DFT results

| formula | system | method | remark | log10(R_W(110)/R_Si3N4) for uptake at 150 °C | log10(R_W(110)/R_Si3N4) for uptake at 250 °C |
|---|---|---|---|---|---|
| bare W(110) versus amorphous Si3N4 with 4.3 NH2 and 4.3 NH per nm² | initial uptake of HfCl4 after the inhibitor 1,2,4-triazole (100 Pa; a full layer wherever it stays), precursor at 10 Pa | transition-state theory on optB88-vdW//r2SCAN+rVV10 (no better than guessing on published processes) | r2SCAN+rVV10 missed its lab check on sticking probabilities; first steps on ideal surfaces, not a film's selectivity; one patch of a glass that a learned potential made; the slab has a lower form; this approach missed its lab check on selectivity; uptake on Si3N4 may be too high; uptake on W(110) may be too high | 0.0 | -0.1 |